compound & space group & case & functional & remark & κL at 200 K [W/(m·K)] & κL at 400 K [W/(m·K)] & κL at 600 K [W/(m·K)] \\
\hline
monoclinic gallium oxide & - & aluminum interstitial defect, charge +3, no free-carrier scattering, 1e20 defects/cm³, averaged over directions & HSE06 (partly with r2SCAN force constants) + T-matrix and Boltzmann transport & the same calculation in r2SCAN missed its lab check on dopants that give free carriers; the defect's scattering is probably a little low & 15.9 & 8.74 & 6.23 \\
AlSb & F-43m & interstitial Fe, charge +1, 3 unpaired electrons, no free-carrier scattering, 1e20 defects/cm³ & r2SCAN + T-matrix and Boltzmann transport & this method missed its lab check on dopants that give free carriers; the defect's scattering is probably a little low; leaves out scattering by the defect's spin or reorientation & 43.6 & 25.0 & 17.4 \\
cubic boron arsenide & - & sodium at the boron position, charge -2, Na relaxed off the site, like an interstitial beside a vacancy, no free-carrier scattering, 1e20 defects/cm³ & HSE06 (partly with r2SCAN force constants) + T-matrix and Boltzmann transport & the same calculation in r2SCAN missed its lab check on dopants that give free carriers; from a small supercell, whose images affect the defect strongly; rough, as a distortion around the defect is nearly unstable & 128 & 81.7 & 66.3 \\
GaAs (gallium arsenide) & - & phosphorus interstitial defect, charge -1, no free-carrier scattering, 1e20 defects/cm³ & HSE06 (partly with r2SCAN force constants) + T-matrix and Boltzmann transport & the same calculation in r2SCAN missed its lab check on dopants that give free carriers; the defect's scattering is probably a little low; from a small supercell, whose images affect the defect strongly & 26.7 & 16.5 & 12.1 \\
3C-silicon carbide & F-43m & tungsten at the silicon position, neutral, 2 unpaired electrons, 1e20 defects/cm³ & r2SCAN + T-matrix and Boltzmann transport & this method missed its lab check; leaves out scattering by the defect's spin or reorientation & 216 & 151 & 114 \\
InN (indium nitride) & - & vacancy on N's site, charge +1, no free-carrier scattering, 1e20 defects/cm³, averaged over directions & PBEsol (partly with r2SCAN force constants) + T-matrix and Boltzmann transport & the same calculation in r2SCAN missed its lab check on dopants that give free carriers; the defect's scattering is probably a little low; the host's gap nearly or wholly closes in this functional; a lower structure may have been missed; this charge state may not be the stable one & 51.9 & 31.1 & 22.8 \\
β-silicon nitride & P6_3/m & lead at the silicon position, neutral, 1e20 defects/cm³, averaged over directions & HSE06 (partly with r2SCAN force constants) + T-matrix and Boltzmann transport & the same calculation in r2SCAN missed its lab check; this method makes the pure crystal's conductivity far too high & 64.0 & 46.6 & 36.5 \\
bixbyite In2O3 & Ia-3 & Gd on In's site, C2-symmetric In site, neutral, 1e20 defects/cm³ & HSE06 (partly with r2SCAN force constants) + T-matrix and Boltzmann transport & the same calculation in r2SCAN missed its lab check & 20.3 & 8.93 & 6.04 \\
rhombohedral ZnInGaO4 (indium gallium zinc oxide) & R3m & lead at the gallium position, ordered model, charge +1, no free-carrier scattering, 1e20 defects/cm³, averaged over directions & PBEsol (partly with r2SCAN force constants) + T-matrix and Boltzmann transport & the same calculation in r2SCAN missed its lab check on dopants that give free carriers; the defect's scattering is probably a little low; the real, disordered material conducts heat much less well & 27.0 & 12.9 & 8.61 \\
AlN (aluminum nitride) & - & nickel at the aluminum position, charge -1, 2 unpaired electrons, no free-carrier scattering, 1e20 defects/cm³, averaged over directions & HSE06 (partly with r2SCAN force constants) + T-matrix and Boltzmann transport & the same calculation in r2SCAN missed its lab check on dopants that give free carriers; the defect's scattering is probably a little low; leaves out scattering by the defect's spin or reorientation; from a small supercell, whose images affect the defect strongly; the force constants are rough & 159 & 97.9 & 71.9 \\
zinc-blende GeSi & F-43m & interstitial N, ordered model, charge +1, no free-carrier scattering, 1e20 defects/cm³ & r2SCAN + T-matrix and Boltzmann transport & this method missed its lab check on dopants that give free carriers; rough, as its electronic state depends on the k-points; the real, disordered material conducts heat much less well & 54.5 & 33.8 & 26.2 \\
ZnSe (zinc selenide) & - & aluminum at the zinc position, charge +1, no free-carrier scattering, 1e20 defects/cm³ & HSE06 (partly with r2SCAN force constants) + T-matrix and Boltzmann transport & the same calculation in r2SCAN missed its lab check on dopants that give free carriers; the defect's scattering is probably a little low & 23.2 & 11.2 & 7.06 \\
ZnO (zinc oxide) & - & strontium at the zinc position, neutral, 1e20 defects/cm³, averaged over directions & r2SCAN + T-matrix and Boltzmann transport & this method missed its lab check & 43.0 & 22.6 & 15.0 \\
diamond-cubic Ge & Fd-3m & interstitial Co, charge +1, 2 unpaired electrons, no free-carrier scattering, 1e20 defects/cm³ & HSE06 (partly with r2SCAN force constants) + T-matrix and Boltzmann transport & the same calculation in r2SCAN missed its lab check on dopants that give free carriers; leaves out scattering by the defect's spin or reorientation & 79.5 & 40.7 & 27.3 \\
cubic BN (boron nitride) & F-43m & titanium interstitial defect, neutral, 1e20 defects/cm³ & PBEsol (partly with r2SCAN force constants) + T-matrix and Boltzmann transport & the same calculation in r2SCAN missed its lab check; from a small supercell, whose images affect the defect strongly & 503 & 232 & 194 \\
C & Fd-3m & Ba on C's site, charge -2, no free-carrier scattering, 1e20 defects/cm³ & HSE06 (partly with r2SCAN force constants) + T-matrix and Boltzmann transport & the same calculation in r2SCAN missed its lab check on dopants that give free carriers; from a small supercell, whose images affect the defect strongly & 534 & 400 & 369 \\
monoclinic HfO2 & P21/c & Se on O's site, threefold O site, neutral, Se relaxed off the site, 1e20 defects/cm³, averaged over directions & PBEsol (partly with r2SCAN force constants) + T-matrix and Boltzmann transport & the same calculation in r2SCAN missed its lab check; the host's anharmonic force constants fit less well than usual & 15.5 & 8.11 & 5.71 \\